amorphous Bi25Ta20Nb19Te36 oxide | r2SCAN with HSE06's shift (remark: a learned potential made the glass) | calculated Tauc gap 3.81 eV | refractive index at 633 nm 2.211
amorphous 48.3Y₂O₃-24.1Al₂O₃-27.6ZrO₂ (mol%) | r2SCAN with HSE06's shift (remark: a learned potential made the glass) | calculated Tauc gap 5.42 eV | refractive index at 633 nm 1.941
a-Al₀.₅₇Y₀.₃₃Hf₀.₁O₀.₇₅₉N₀.₅₂₇ | r2SCAN with HSE06's shift (remark: a learned potential made the glass) | calculated Tauc gap 4.08 eV | refractive index at 633 nm 2.057
amorphous 58.3HfO₂-27.4SiO₂-10.9Y₂O₃-3.4La₂O₃ (mol%) | r2SCAN with HSE06's shift (remark: a learned potential made the glass) | calculated Tauc gap 5.69 eV | refractive index at 633 nm 1.947
a-Si₀.₅₁Al₀.₄₉O₁.₀₀₉N₀.₄₉₇ | r2SCAN with HSE06's shift (remark: a learned potential made the glass) | calculated Tauc gap 5.39 eV | refractive index at 633 nm 1.765
a-Si₃₀Ge₁₈Te₃₆Se₁₆ | r2SCAN with HSE06's shift (remark: a learned potential made the glass; this method failed a lab check: Tauc gap, between like materials) | calculated Tauc gap 1.09 eV
amorphous 36.1Al₂O₃-63.9TiO₂ (mol%) | r2SCAN with HSE06's shift (remark: a learned potential made the glass) | calculated Tauc gap 4.20 eV | refractive index at 633 nm 2.041
amorphous 21WO₃-79TeO₂ (mol%) | r2SCAN with HSE06's shift (remark: a learned potential made the glass) | calculated Tauc gap 3.55 eV | refractive index at 633 nm 2.175
amorphous Hf36Al24Ti23Si17 oxide | r2SCAN with HSE06's shift (remark: a learned potential made the glass) | calculated Tauc gap 4.31 eV | refractive index at 633 nm 1.980
amorphous 49.4SiO₂-16.2B₂O₃-13.6Al₂O₃-20.8GeO₂ (mol%) | r2SCAN with HSE06's shift (remark: a learned potential made the glass) | calculated Tauc gap 5.97 eV | refractive index at 633 nm 1.514
a-Al₀.₉Si₀.₁O₀.₉₉₇N₀.₃₆₉ | r2SCAN with HSE06's shift (remark: a learned potential made the glass) | calculated Tauc gap 4.77 eV | refractive index at 633 nm 1.774
amorphous 83SnO₂-17Al₂O₃ (mol%) | r2SCAN with HSE06's shift (remark: a learned potential made the glass) | calculated Tauc gap 2.70 eV | refractive index at 633 nm 1.973
amorphous As47Se53 | r2SCAN with HSE06's shift (remark: a learned potential made the glass; this method failed a lab check: Tauc gap, between like materials) | calculated Tauc gap 1.51 eV
amorphous Zr50Al34Hf16 oxide | r2SCAN with HSE06's shift (remark: a learned potential made the glass) | calculated Tauc gap 5.26 eV | refractive index at 633 nm 2.051
amorphous 31.1HfO₂-30ZrO₂-27.8SiO₂-11.1Ta₂O₅ (mol%) | r2SCAN with HSE06's shift (remark: a learned potential made the glass) | calculated Tauc gap 5.14 eV | refractive index at 633 nm 1.958
amorphous 85TiO₂-15BaO (mol%) | r2SCAN with HSE06's shift (remark: a learned potential made the glass) | calculated Tauc gap 4.17 eV | refractive index at 633 nm 2.250
a-Si₀.₅₂Al₀.₄₈O₀.₇₃₈N₀.₆₈₁ | r2SCAN with HSE06's shift (remark: a learned potential made the glass) | calculated Tauc gap 5.06 eV | refractive index at 633 nm 1.812
a-Ge₃₄Sb₉Te₃₆S₂₁ | r2SCAN with HSE06's shift (remark: a learned potential made the glass; this method failed a lab check: Tauc gap, between like materials) | calculated Tauc gap 0.757 eV
a-Si₀.₆₃Sr₀.₂₅Al₀.₁₂O₁.₀₈₇N₀.₄₀₂ | r2SCAN with HSE06's shift (remark: a learned potential made the glass) | calculated Tauc gap 5.16 eV | refractive index at 633 nm 1.700
amorphous As38In5Se57 | r2SCAN with HSE06's shift (remark: a learned potential made the glass; this method failed a lab check: Tauc gap, between like materials) | calculated Tauc gap 1.39 eV
amorphous 30.8Ta₂O₅-23.1Nb₂O₅-35.4TiO₂-10.8SiO₂ (mol%) | r2SCAN with HSE06's shift (remark: a learned potential made the glass) | calculated Tauc gap 4.18 eV | refractive index at 633 nm 2.173
amorphous 41.2Nb₂O₅-21.1Bi₂O₃-13.2La₂O₃-24.6ZnO (mol%) | r2SCAN with HSE06's shift (remark: a learned potential made the glass) | calculated Tauc gap 3.98 eV | refractive index at 633 nm 2.236
amorphous 37.9Ta₂O₅-62.1HfO₂ (mol%) | r2SCAN with HSE06's shift (remark: a learned potential made the glass) | calculated Tauc gap 4.85 eV | refractive index at 633 nm 2.087
a-Zr₀.₆₆La₀.₂₈Al₀.₀₆O₀.₈₉₆N₀.₆₂₃ | r2SCAN with HSE06's shift (remark: a learned potential made the glass) | calculated Tauc gap 3.17 eV | refractive index at 633 nm 2.420
amorphous 45La₂O₃-45HfO₂-10.1Y₂O₃ (mol%) | r2SCAN with HSE06's shift (remark: a learned potential made the glass) | calculated Tauc gap 5.29 eV | refractive index at 633 nm 2.052
amorphous 59.8SiO₂-12.8B₂O₃-9.1La₂O₃-18.3TiO₂ (mol%) | r2SCAN with HSE06's shift (remark: a learned potential made the glass) | calculated Tauc gap 4.65 eV | refractive index at 633 nm 1.698
amorphous 80.2TiO₂-9.9Al₂O₃-9.9SiO₂ (mol%) | r2SCAN with HSE06's shift (remark: a learned potential made the glass) | calculated Tauc gap 4.19 eV | refractive index at 633 nm 2.184
amorphous 37Al₂O₃-34.2BaO-21.9SiO₂-6.8ZrO₂ (mol%) | r2SCAN with HSE06's shift (remark: a learned potential made the glass) | calculated Tauc gap 5.86 eV | refractive index at 633 nm 1.666
amorphous 28.8Ta₂O₅-56.1ZrO₂-15.1La₂O₃ (mol%) | r2SCAN with HSE06's shift (remark: a learned potential made the glass) | calculated Tauc gap 4.96 eV | refractive index at 633 nm 2.132
amorphous 77HfO₂-23TiO₂ (mol%) | r2SCAN with HSE06's shift (remark: a learned potential made the glass) | calculated Tauc gap 4.24 eV | refractive index at 633 nm 2.181
a-Si₀.₄Al₀.₃₁Hf₀.₂₉O₁.₂₀₈N₀.₄₂₅ | r2SCAN with HSE06's shift (remark: a learned potential made the glass) | calculated Tauc gap 4.49 eV | refractive index at 633 nm 1.851
a-HfO₁.₀₂₁N₀.₆₅₃ | r2SCAN with HSE06's shift (remark: a learned potential made the glass) | calculated Tauc gap 3.50 eV | refractive index at 633 nm 2.413